Q: What does rev-vdW-DF2 give for the reaction C2H2* → CHC* + H* on Mo(110) precovered with 10.7 O per nm² (1.12 nm² cell) (remark: not checked against measurements; the layer rearranges into a lower form than its reference; the layer has a lower arrangement that the search missed)?
A: The ΔE of reaction with adsorbates at infinite separation is 0.65 eV.

Task: estimate the optB88-vdW//rev-vdW-DF2 result for the reaction Ru(chd)(CO)2* → Ru(chd)(CO)* + CO* on Ru(10-15) (chd: 1,3-cyclohexadiene) (remark: this method puts whole depositions too far uphill).
Answer: ΔE of reaction with adsorbates at infinite separation -0.04 eV

Task: estimate the PBE0-D3(BJ) on r2SCAN+rVV10 geometries result for the reaction Si-O + H2O → Si-OH + H-O of one molecule with one Si-O bond in amorphous SiO2 (densified) (for one 1.65 Å Si–O bond chosen for its low-energy transition state, attacked Si coordinated by 4 O, leaving O by 2 Si, Si–O–Si angle 123°) (remark: the same calculation in r2SCAN+rVV10 missed its lab check on reaction energies; the glass is a bond-switching model).
Answer: reaction energy ΔE referenced to the isolated molecule and the bare glass, negative if favorable -0.86 eV